amorphous 80.4ZnO-11.7Ga2O3-7.8SiO2 (mol%) by r2SCAN+rVV10 (remark: a learned potential made the glass) -> material density 5.113 g/cc, E 90.5 GPa, mean cationic coordination number ⟨CN⟩ 4.15, average bond distance 1.937 Å, per-atom formation energy -1.79 eV per atom
W51B37Ta12 glass by r²SCAN (remark: a learned potential made the glass) -> material density 15.59 g/cc, mean coordination 11.3, average bond distance 2.622 Å, per-atom formation energy -0.0221 eV per atom
Co40Fe40Y20 glass by r²SCAN (remark: a learned potential made the glass) -> material density 6.911 g/cc, mean coordination 12.2, average bond distance 2.764 Å, per-atom formation energy 0.0377 eV per atom
amorphous La0.95Hf0.05O1.206N0.213 by r2SCAN+rVV10 (remark: a learned potential made the glass) -> material density 6.214 g/cc, E 68.6 GPa, mean cationic coordination number ⟨CN⟩ 5.83, average bond distance 2.433 Å, per-atom formation energy -3.26 eV per atom